Formula; Space group; System; Functional; Remark; Net moment [μB per atom]
TiPd3Zn2; P4/mmm; -; GAM; -; 0.07
Fe₉Zn₂Cd; Cmmm, #65; -; PBEsol; doubtful; 0.79
TiWS₂Te₂; P6̄m2, #187; ε_[112̄0] = -2%, uniaxial; rVV10; doubtful: the cells may be in different spin or electronic states, so their differences needn't come from the stated change; 0.01
MnRuNiAl; F4̄3m, #216; ε_[001] = +2.25%, uniaxial; r2SCAN+SOC; -; 1.02
TiReSeTe3; P3m1; -; LDA (VWN); doubtful; 0.00
tau-MnAl; -; -; r2SCAN; -; 1.35
Co2Si; Fm-3m; -1% biaxial strain in the (001) plane; OFR2; -; 0.12
L12 TiCo₃; -; -1.5% (001) biaxial strain; PBEsol; doubtful: the cells may be in different spin or electronic states, so their differences needn't come from the stated change; 0.11
TiCoGe; P6̄2m, #189; ε_[112̄0] = -1.2%, uniaxial; r2SCAN+rVV10; -; 0.17
CrFeCoPb; F4̄3m, #216; at the lattice parameters of CrFeCoGe; r2SCAN; -; 0.79
Au₂MnZrSe₄; Fmm2, #42; -; PBEsol+U; -; 0.00
TaRhNiLi; I4̄m2, #119; at the lattice parameters of TaRhNiCu; PBEsol; -; 0.00
Mn4Pd4Ge; I4/mmm; -; WC; not the ground state; 1.80
CrMoPd₈; P4/m, #83; -; BEEF-vdW; not the ground state; 0.32
MgGdPtGe₂; I4̄m2, #119; -; MS-PBEl; -; 1.41
Ba₂V₃O₉; P2₁, #4; +1% (001) biaxial strain; BEEF-vdW; -; 0.07